Calculated properties

- Bi3SbTe6 (P1), As substituting for Te (site 1 of 6), 1 in 18: optB88-vdW (remark: doubtful: it includes the strain energy of another functional's geometry) substitution energy E<sub>sub</sub> 0.96 eV